First-principles data

formula	theory	shortest bond from adsorbate N to surface Hf [Å]	shortest bond from adsorbate Si to surface Hf [Å]	shortest bond from adsorbate F to surface Hf [Å]	C-N bond length within the adsorbate [Å]	N-Si bond length within the adsorbate [Å]	longest Si-F bond length within the adsorbate [Å]
SiF2N(CH3)2 adsorbed on the Si-terminated HfSi(210) surface (b < c < a)	rev-vdW-DF2	2.39	2.64	2.46	1.49	1.87	1.73